DFT results

low-density non-crystalline InGaZnO4 (mass density 4.75 g/cm³), In atom (bonded to 5 O and 1 H; to 6 O without the defect; 2.28 Å from the defect) at an O vacancy holding one H (charge +1; as H on metal; the missing O was bonded to 2 In and 1 Ga; nearest metals Ga at 1.8 Å, In at 2.3 Å, In at 2.4 Å, Ga at 3.3 Å and Zn at 3.4 Å) / HSE06 on r2SCAN geometries (remark: such values missed their lab check, which had only other elements; a learned potential made the glass; the sign means little, as η is near 1) / ¹¹⁵In C_Q: -174 MHz
amorphous-phase In2O3, In atom (bonded to 5 O at 1.97 to 2.38 Å), melt-quench model no. 4, without defects / HSE06 on r2SCAN geometries (remark: such values missed their lab check, which had only other elements; a learned potential made the glass) / ¹¹⁵In C_Q: -415 MHz